First-principles data

Formula; Space group; System; Method; Remark; Result
regular O atom near the a-HfO2/a-InGaZn4O7 interface; -; 4.0 Å into the amorphous InGaZn4O7 from interface 2, total charge +1, reaction: O-H → H on another O, sought towards the channel's middle; HSE06 + transition-state theory with a kT/h prefactor; "one path at one site in one model; not checked against measurements"; "log10 k_f (k_f in s⁻¹, ZPE-corrected) at 125 °C 10.2; log10 k_f (k_f in s⁻¹, ZPE-corrected) at 400 °C 11.5"
a shorted capacitor of wurtzite Al0.67Sc0.33N (0001) between Ta-ended TaN(111) electrodes; -; 8 cation planes thick, ordered alloy with zigzag chains of the rarer cation, rock-salt TaN strained to fit the film, abrupt single-domain model; PBEsol with a finer k-mesh on r2SCAN+rVV10 geometries; "the same calculation in r2SCAN+rVV10 missed its lab check; the electrode is strained by up to 5.4%; a band edge is near the Fermi level in r2SCAN+rVV10, so carriers may spill into the film; includes any change in the interface's bonding"; electron barrier change ΔΦ_n upon polarization switching (away from the electrode minus toward it) 0.66 eV
one Pt atom adsorbed on 2% biaxially tensile-strained free-standing pristine monolayer h-BN; -; at its adsorption site; r2SCAN+rVV10; this method missed its lab check; distance of the atom from the monolayer mid-plane 1.97 Å
GaN; P6_3mc; ordered alloy formed by replacing 1 out of every 2 Ga atoms with Sc, hexagonal wurtzite, P3m1-symmetric GaScN2 cell with no net charge, containing pure Sc (0001) atomic layers, stretched along [0001], free of lateral and shear stress; RPBE; "not checked against measurements; earlier instabilities weren't tested"; "theoretical tensile strength, taken at the first true-stress peak 21.7 GPa; engineering strain at the peak of the tensile stress–strain curve 17.5 %; Δσ_ideal/σ_ideal(pure host) -16.9 %"